Formula, Space group, Functional, Remark, Atomic volume [Å3/atom]
Mg3Y2Sc, "P4/mmm, No. 123", DFT-LDA, -, 24.2
MgAs2, "I4122, No. 98", DFT (PBEsol), -, 23.7
NiIr3, "Pm-3m, No. 221", hybrid DFT (HSE06), doubtful, 13.5
Ca4OS3, Pmn21, hybrid DFT (HSE06), -, 25.3